Formula & Case & Functional & Remark & d(Si–H) at the transition state for the bond being cleaved [angstrom] & Absolute value of the transition-state imaginary frequency, frozen slab [cm-1] & net Bader charge on the adsorbate in the activated complex [e] & Zero-point energy correction to the forward activation energy [eV] \\
\hline
SiH4* → SiH3* + H* step on Si-terminated NbSi2(10-12) at a N(CH3)2 precoverage of 3.9 nm⁻² & supercell area of 1.53 nm² & rev-vdW-DF2 & the layer rearranges into a higher form than its reference, and a lower one may exist & 1.98 & 225 & -0.64 & -0.03 \\
the reaction SiH3N(CH3)2* → SiH2N(CH3)2* + H* on Ni/Si-terminated NiSi(111) precovered with 8.6 CO per nm² & 1.16 nm² cell & rev-vdW-DF2 & the barrier may be too high, as the path starts above the reactants' lowest state; the surface itself rearranges; the layer rearranges into a higher form than its reference, and a lower one may exist & 2.00 & 668 & 0.04 & -0.06 \\